RPBE predicts that a (301) slab of Cu8Si in I4/mmm has a ΔE_ads of undissociated O2 at the RPBE level of -0.38 eV.

RPBE predicts that a (13-41) slab of MgAg6Zn6 in R-3 has a ΔE_ads of undissociated O2 at the RPBE level of -1.33 eV.

RPBE gives a (01-13) slab of NaCu4S4 in P-3m1 a ΔE_ads of undissociated O2 at the RPBE level of -0.28 eV.

RPBE predicts that a (100) slab of Pd4B in C2/c has a ΔE_ads of undissociated O2 at the RPBE level of -0.20 eV.

RPBE gives a (114) slab of Pd5Ag2Sb in I4/mmm a ΔE_ads of undissociated O2 at the RPBE level of -0.11 eV.

RPBE predicts that a (001) slab of NaCu2O2 in Pnma has a ΔE_ads of undissociated O2 at the RPBE level of -0.34 eV.

RPBE gives a (010) slab of ScRh3Ga2 in Cmmm a ΔE_ads of undissociated O2 at the RPBE level of -0.81 eV.

RPBE gives a (-121) slab of MgAg7Zn4 in P-1 a ΔE_ads of undissociated O2 at the RPBE level of -1.20 eV.

RPBE gives a (112) slab of Ca3Pd4As4 in Pmmm a ΔE_ads of undissociated O2 at the RPBE level of -1.78 eV.

RPBE gives a (010) slab of AgRhTe4 in P2_1/c a ΔE_ads of undissociated O2 at the RPBE level of -0.14 eV.

RPBE predicts that a (100) slab of Pd5B2 in C2/c has a ΔE_ads of undissociated O2 at the RPBE level of -1.04 eV.

RPBE gives a (14-50) slab of La3Pd4 in R-3 a ΔE_ads of undissociated O2 at the RPBE level of -4.15 eV.